Simulation summary

crystal; symmetry; theory; calculated smallest direct gap [eV]; experiment
SrO2; I4/mmm, No. 139; r2SCAN+rVV10; 3.413; -
anatase HfO2; -; MS2; 4.863; HfO2 (phase not stated): smallest direct gap = 5.9 eV
Al3PAsSb; P3m1, No. 156; PBEsol0; 1.749; -
K2Na2PBr; P4mm; GW (G0W0 from PBE); 0.718; -